Crystal	Symmetry	Case	observed	Functional	Remark	Result
BC8 Si	-	neutral oxygen in an interstitial position, 32-site supercell, all Δμ = 0 relative to the elemental phases	-	MACE-MPA-0 (machine-learned potential)	-	defect formation energy -2.71 eV
CrPd4	-	(001) thin film, thickness ≈ 8 Å	-	TM	not the ground state	net moment 0.68 μB per atom
AgCu4Al2	I4/mmm	(100)-oriented surface, 7.5 Å thick film	-	HISS	-	density of states within about 0.2 eV of the Fermi level 0.297 states/eV per atom
TiVS3	P2_1/m	(010)-oriented surface, 9.7 Å thick film	-	WC	doubtful: it includes the strain energy of another functional's geometry	surface energy 1.02 J/m²
LaRu2Zn2C	P4/mmm	nitrogen substitutional on carbon, 1 out of 4	-	MACE-MPA-0 (machine-learned potential)	-	substitution energy -0.52 eV
FeGa	R-3m	silicon substitutional on gallium (site 1 of 3), 1 out of 13	-	PBEsol+DMFT	-	largest lasting moment of a d shell in the paramagnet 1.504 μB; largest instantaneous moment of a d shell 2.178 μB
NaICl2	P6_3/mmc	(10-10)-oriented surface, 15.2 Å thick film	-	HSEsol	doubtful: it includes the strain energy of another functional's geometry	surface energy 0.08 J/m²
tetragonal GdNbO4	-	-	-	GGA-PBEsol	-	lattice constant a 5.220 Å; lattice constant c 11.03 Å; density 6.946 g/cm³; mean distance to the nearest neighbour 1.953 Å; shortest distance between two atoms 1.871 Å
Ni5Ge	Cmmm	-	-	MACE-MPA-0 (machine-learned potential)	-	bulk modulus 191 GPa
Ta3V2Pd	Cmmm	-	-	MACE-MPA-0 (machine-learned potential)	-	volume 16.0 Å³ per atom
2H-MoSe2	-	-	band gap 1.1 eV (layer-type)	HSE06+D3(BJ)	-	calculated widest gap near the Fermi level 1.117 eV; calculated gap between filled and empty levels 1.117 eV
La2CrO6	C2/c	(001) surface, 8.0 Å film	-	HSE	-	mean distance to the nearest neighbour 1.913 Å; distance between the film's outermost nuclei 6.913 Å; shortest distance between two atoms 1.606 Å
Co4ZnAl5	P4/mmm	(110)-oriented surface, 8.0 Å thick film	-	BEEF-vdW	-	calculated band gap 0.00 eV
palmierite-type Sr3V2O8	-	titanium substitutional on vanadium, 1 out of 4	-	r²SCAN	-	lattice constant a 5.645 Å; lattice constant c 20.25 Å; mean distance from the doped site to its 4 nearest neighbours 1.803 Å; change in volume per atom 1.341 %
IrNi2Sb6	P-31m	(11-20) surface, 9.9 Å film	-	HSE	doubtful	density of states within about 0.2 eV of the Fermi level 0.350 states/eV per atom
Sn3Ge5Te8	Cm	-	-	DFT-LDA	doubtful: it includes the strain energy of another functional's geometry	energy of mixing from SnTe and GeTe in the Pnma structure 46.26 meV/atom